Computed values

Compound & Space group & Case & Method & Remark & Result \\
\hline
Al1 Co2 Ti3 & P4/mmm, tetragonal & (110) surface plane, film thickness 6.0 Å & PBEsol & - & surface energy σ 1.96 J/m² \\
Pt2 V3 & Fmmm, orthorhombic & - & SOGGA & - & DOS within ~0.4 eV of E$_F$ 0.856 states/eV per atom \\
δ-Al$_3$Ni$_2$ & - & Mo dopant on a Ni site, 1/12 substitution & mBEEF & - & DOS within ~0.4 eV of E$_F$ 0.373 states/eV per atom \\
Al3 Cu1 Y2 & Cm, monoclinic & (010) surface plane, film thickness 11.1 Å & HSE06 & doubtful: it includes the strain energy of another functional's geometry & surface energy σ 1.39 J/m² \\